Computed values

| Compound | Symmetry | Method | Average atomic basin volume of calcium from Bader analysis [Å³] | Average atomic basin volume of scandium from Bader analysis [Å³] | Average atomic basin volume of tantalum from Bader analysis [Å³] | Average atomic basin volume of nitrogen from Bader analysis [Å³] |
|---|---|---|---|---|---|---|
| Ca2ScTaN4 | P2/m | DFT (r2SCAN) | 11.4 | 8.8 | 10.2 | 14.5 |